The (001) surface of YGaF6 in Fm-3m (16.2 Å film) was studied in r2SCAN+D3(BJ)-ATM, where its ionization energy equals 9.13 eV.

Within HSE06 hybrid DFT, the (100) KLi2F3 surface in I4/mmm (7.5 Å film) is found to have a calculated band gap of 7.78 eV.

calcium metavanadate in C2/m was studied in WC, where its calculated widest gap near the Fermi level equals 2.763 eV and its calculated gap between filled and empty levels equals 2.763 eV.

Within HSE06 hybrid DFT, Se substituting for O in spinel GeCu2O4 in I41/amd (1 in 16) is found to have a calculated widest gap near the Fermi level of 2.131 eV, a calculated gap between filled and empty levels of 2.131 eV, a net spin moment of the cell of 0.000 μB and a largest spin moment on one atom of 0.759 μB.